Calculated properties

At the DFT (r2SCAN) level, rhombohedral Gd6NpO12 (R-3, no. 148) shows an enthalpy of formation of -3.7 eV/atom.
At the DFT (r2SCAN) level, monoclinic Cu2AuZn2 (C2/m, no. 12) shows an enthalpy of formation of -0.1 eV/atom.
At the DFT (r2SCAN) level, orthorhombic ScZrCu2 (Cmcm, no. 63) shows an enthalpy of formation of -0.2 eV/atom.
At the DFT (r2SCAN) level, MnFeGa (Pnma) shows an enthalpy of formation of -0.2 eV/atom.